formula & case & method & remark & result \\
\hline
monoclinic (P21/c) Hf0.5Zr0.5O2 with Si on 6.25% of the cation sites & clamped to the polar phase's (111) plane at -3% biaxial strain, in its own lowest orientation, one quasi-random Hf15Zr15Si2O64 cell & r2SCAN+rVV10 & the monoclinic phase is strongly distorted & cell volume per cation 33.89 Å³; σ$_∥$ (mean in-plane stress, tensile positive) -4.0 GPa \\
P42/nmc-phase HfO$_2$ (tetragonal) & on a (101) polar-phase template at 0% epitaxial strain, each phase in its own minimum-energy orientation & r2SCAN+rVV10 & - & cell volume per cation 32.88 Å³; σ$_∥$ (mean in-plane stress, tensile positive) -1.0 GPa \\
polar Pca2₁ phase of HfO$_2$ with 12.5 cat.% La and 12.5 cat.% Nb & fully relaxed at zero stress, one Hf$_{24}$La$_4$Nb$_4$O$_{64}$ special quasirandom structure, uniform switching path that exchanges the polar and spacer layers & r2SCAN+rVV10 & - & volume per cation at the transition state 34.98 Å³; theoretical band-gap energy (at the transition state) 3.56 eV \\
La–Ce co-doped polar o-phase HfO$_2$ (Pca2_1) with La on 12.5% and Ce on 6.25% of cation sites, compensated by vacancies on 3.12% of O sites & cell relaxed to zero stress, single Hf$_{26}$La$_4$Ce$_2$O$_{62}$ SQS, lowest-energy polarization inversion path found with no imposed uniformity, 32 f.u. & r2SCAN+rVV10 & the polar phase is strongly distorted & volume per cation at the transition state 34.97 Å³; theoretical band-gap energy (at the transition state) 2.05 eV \\
In-doped wurtzite AlN with In on 33.3% of cation sites & zero external stress, random alloy modelled by one Al$_{32}$In$_{16}$N$_{48}$ SQS & r2SCAN+rVV10 & - & cell volume per cation 23.78 Å³; ratio of the c to the a lattice parameter 1.612; average internal structural parameter u 0.3798 \\
P21/c HfO$_2$ with 3.12% of the cations replaced by Mg, charge-balanced by O vacancies at 1.56% site concentration & on a (111) polar-phase template at -3% epitaxial strain, in its own energetically favored orientation, one Hf$_{31}$MgO$_{63}$ quasirandom configuration & r2SCAN+rVV10 & the monoclinic phase is strongly distorted & cell volume per cation 33.67 Å³; σ$_∥$ (mean in-plane stress, tensile positive) -5.7 GPa \\
polar orthorhombic (Pca21) ZrO2 with Ti on 3.12% of the cation sites & stress-free, one quasi-random Zr31TiO64 cell, lowest unconstrained path found for polarization reversal in 32 formula units & r2SCAN+rVV10 & - & volume per cation at the transition state 33.90 Å³; theoretical band-gap energy (at the transition state) 3.74 eV \\
Ca-doped wurtzite ZnO with Ca on 25% of cation sites & (0001) epitaxial film, +1% biaxial strain, alloy modeled by one Zn$_{36}$Ca$_{12}$O$_{48}$ SQS & r2SCAN+rVV10 & - & cell volume per cation 25.72 Å³; ratio of the c to the a lattice parameter 1.505; average internal structural parameter u 0.4017; σ$_∥$ (mean in-plane stress, tensile positive) 1.4 GPa \\
Y-doped tetragonal (P42/nmc) Hf$_{0.5}$Zr$_{0.5}$O$_2$ with Y on 6.25% of cation sites and compensating vacancies on 1.56% of O sites & on a (001) polar-phase template at -3% epitaxial strain, in its own energetically favored orientation, one Hf$_{15}$Zr$_{15}$Y$_2$O$_{63}$ quasirandom configuration & r2SCAN+rVV10 & - & cell volume per cation 32.66 Å³; σ$_∥$ (mean in-plane stress, tensile positive) -9.3 GPa \\
polar orthorhombic (Pca21) Hf$_{0.5}$Zr$_{0.5}$O$_2$ with Ti on 6.25% of the cation sites & (001) epitaxial film, -3% biaxial strain, alloy modeled by one Hf$_{15}$Zr$_{15}$Ti$_2$O$_{64}$ SQS & r2SCAN+rVV10 & - & cell volume per cation 31.88 Å³; mean polar off-site displacement of the anion sublattice from fluorite 0.314 angstrom; σ$_∥$ (mean in-plane stress, tensile positive) -15.4 GPa \\
AlN, layered hexagonal, buckling suppressed by constraint, Cr dopant on 25% of cation sites & zero external stress, random alloy modelled by one Al$_{36}$Cr$_{12}$N$_{48}$ SQS & r2SCAN+rVV10 & an electronic state is unsure & cell volume per cation 19.89 Å³; ratio of the c to the a lattice parameter 1.234; N↑ − N↓ spin moment per cell, starting from parallel spins 36 μB \\
vacancy-compensated Mg-substituted B1-Al$_{0.75}$Sc$_{0.25}$N (dopant cation fraction 6.25%, 2.08% of N sites empty) & zero external stress, random alloy modelled by one Al$_{33}$Sc$_{12}$Mg$_3$N$_{47}$ SQS & r2SCAN+rVV10 & - & cell volume per cation 18.41 Å³ \\
Ga/F co-substituted polar orthorhombic ZrO$_2$, Ga at 6.25% of the cation sublattice and F at 3.12% of the anion sublattice & zero external stress, single Zr$_{30}$Ga$_2$O$_{62}$F$_2$ SQS cell, concerted ferroelectric switching via tetragonal geometry & r2SCAN+rVV10 & - & volume per cation at the transition state 33.99 Å³; theoretical band-gap energy (at the transition state) 4.55 eV \\
wurtzite AlN with Zn on 12.5% of the cation sites and compensating vacancies on 4.17% of the N sites & stress-free, one quasi-random Al42Zn6N46 cell, uniform polarization reversal through the layered hexagonal structure & r2SCAN+rVV10 & - & volume per cation at the transition state 20.08 Å³; axial ratio c/a at the transition state 1.304; theoretical band-gap energy (at the transition state) 0.54 eV \\
antipolar orthorhombic (Pbca) ZrO2 & clamped to the polar phase's (001) plane at 0% biaxial strain, in its own lowest orientation & r2SCAN+rVV10 & - & cell volume per cation 33.58 Å³; σ$_∥$ (mean in-plane stress, tensile positive) -0.5 GPa \\
wurtzite AlN with Ca on 4.17% of the cation sites and O on 4.17% of the anion sites & cell relaxed to zero stress, single Al$_{46}$Ca$_2$N$_{46}$O$_2$ SQS, lowest-energy polarization inversion path found with no imposed uniformity, 48 f.u. & r2SCAN+rVV10 & - & volume per cation at the transition state 21.59 Å³; axial ratio c/a at the transition state 1.617; theoretical band-gap energy (at the transition state) 3.96 eV \\